DFT results

Stillinger-Weber (force field) gives trigonal Hg2Cd4SeTe5 in No. 156 an elastic constant C44 of 16.98 GPa, a Poisson's ratio (Hill average) of 0.313, a longitudinal speed of sound in a polycrystal of 3.232 km/s, a transverse speed of sound in a polycrystal of 1.687 km/s and an elastic Debye temperature of 175.4 K.
r2SCAN predicts that GaAl2N3 in P63mc (+1% biaxial strain in the (0001) plane) has a lowest optical phonon at the zone centre (negative if imaginary) of 90.26 cm⁻¹, a mean lattice thermal conductivity at 300 K of 147.9 W/(m K), a lattice thermal conductivity across the c axis at 300 K of 176.2 W/(m K), a lattice thermal conductivity along the c axis at 300 K of 91.29 W/(m K) and a mean lattice thermal conductivity at 300 K with a single isotope of each element of 154.8 W/(m K).
MACE-MPA-0 (machine-learned potential) gives tetragonal TiGeO4 in No. 119 a formation energy of -2.5 eV/atom.
PBEsol predicts that tetragonal ordered ZnS0.5Se0.5 in No. 122 has a volume of 21 Å³/atom.